DFT results

According to HSE06+D3(BJ), P replacing S (site 7 of 10) in Ta3NbMoS10 (space group #8) (1/30 substitution) has a substitutional energy of 2.30 eV.

According to GGA-PBEsol, Bi replacing Ti in δ′-Ti2N (1/20 substitution) has a substitutional energy of 5.19 eV.

According to rev-vdW-DF2, Zr substituting for Ti in HfTiGe4 (space group C2/m) (1 in 6) (remark: doubtful: it includes the strain energy of another functional's geometry) has a substitutional energy of -0.39 eV.

At the r²SCAN level, Ag replacing Au (site 4 of 4) in Au9CuIn2 (space group #123) (1/18 substitution) shows a substitutional energy of -0.04 eV.

According to r²SCAN, Pb replacing Si in YRe4Si2 (space group #136) (1/8 substitution) has a substitutional energy of 4.02 eV.

According to HSE06, Al replacing Zn (5-fold site) in Ca2Pt4Zn3Sn (space group #115) (1/12 substitution) (remark: doubtful: it includes the strain energy of another functional's geometry) has a substitutional energy of -1.32 eV.

At the r²SCAN level, Au replacing W in δ-WC (1/18 substitution) shows a substitutional energy of 5.88 eV.

According to HSE06, Rb substituting for Cs (5-fold site) in Cs3MnO3 (space group P1) (1 in 12) has a substitutional energy of 0.01 eV.

According to GGA-PBEsol, P substituting for S (4-fold site) in TiVS3 (space group P21/m) (1 in 18) (remark: doubtful: it relaxed to a cell whose proportions differ from the given one's by over 8%) has a substitutional energy of 1.30 eV.

At the AM05 level, Ag replacing Ti (site 1 of 2) in hexagonal BaTiO3 (space group #194) (1/6 substitution) (remark: doubtful: it includes the strain energy of another functional's geometry) shows a substitutional energy of 10.72 eV.

At the GGA-PBEsol level, Nb replacing In in zincblende InSb (space group #216) (1/16 substitution) (remark: doubtful) shows a substitutional energy of 2.14 eV.

At the GGA-PBEsol level, Zr replacing Sc in Y5Sc4In4 (space group #2) (1/8 substitution) shows a substitutional energy of 0.25 eV.

According to GGA-PBEsol, Sn replacing Ge in Y2CdGe2 (space group #127) (1/12 substitution) has a substitutional energy of 0.54 eV.

According to PET-MAD-S 1.6 (machine-learned potential), Sb replacing Pb (site 3 of 5) in Pb5CdSe3Te3 (space group #25) (1/10 substitution) has a substitutional energy of 1.17 eV.

At the GGA-PBEsol level, As replacing N in Ga3AlN3P (space group #160) (1/12 substitution) shows a substitutional energy of 1.25 eV.

According to HSE06, Au replacing Ga in Ti2GaN (space group #194) (1/8 substitution) has a substitutional energy of 0.43 eV.